| Crystal | Symmetry | System | Functional | Remark | Work function φ [eV] |
|---|---|---|---|---|---|
| Ga2Ti2Y | I4/mmm | (1 0 0) surface plane, 6.0 Å film | HISS | - | 3.61 |
| Pd3Rh2 | - | slab model of the (0001) surface, about 11 Å thick ({111} on the underlying cubic axes), with Ru for the outermost Rh | DFT-PBEsol | - | 5.40 |
| AlMg3Sr4 | P4/mmm | (1 1 0) surface plane, 8.6 Å film | DFT-r2SCAN | - | 2.86 |
| Al5RhRu4 | - | slab model of the (110) surface, about 9 Å thick ({310} on the underlying cubic axes), with Pt for the outermost Al | HSE12s+SOC | - | 4.61 |
| CuV5 | Cmmm | (0 1 0) surface plane, 6.0 Å film | HISS | - | 4.66 |
| Ag5Cu3 | I4mm | (1 0 0) surface plane, 3.9 Å film | DFT-HSE06 | - | 4.37 |
| CuO6Ru2 | P42/mnm | (1 0 0) surface plane, 6.7 Å film | DFT-HSE06 | - | 6.74 |
| high-pressure orthorhombic FeP4 | - | (0 0 1) surface plane, 10.9 Å film | DFT (LDA) | - | 5.51 |
| Mo2Ti2V | - | slab model of the (0001) surface, about 14 Å thick (on the ordered crystal's own axes), with Hf for the outermost Ti | DFT-r2SCAN | - | 3.07 |
| HfZrVS6 | - | In substituting for V in a sheet, 1 in 4 | DFT-HSE06 | doubtful: this k-mesh is coarse for a metal | 6.95 |
| ErZn | - | slab model of the (110) surface, about 7 Å thick, with La for the outermost Er | DFT-PBEsol | - | 3.19 |
| HgYb | Pm-3m | (1 1 0) surface plane, 13.0 Å film | DFT-HSE06 | - | 3.27 |
| Co3MoNi4 | I4/mmm | (1 0 0) surface plane, 8.7 Å film | DFT-HSE06 | doubtful | 4.23 |
| Zr3CoGe2 | Pnma | (001) surface, 15.6 Å film | DFT-r2SCAN | - | 4.05 |
| AgBaMg2Zn | I4mm | (1 0 0) surface plane, 9.1 Å film | DFT-HSE06 | - | 3.07 |
| Al2Au8Y | C2/m | (1 1 0) surface plane, 8.1 Å film | SG4 | - | 4.79 |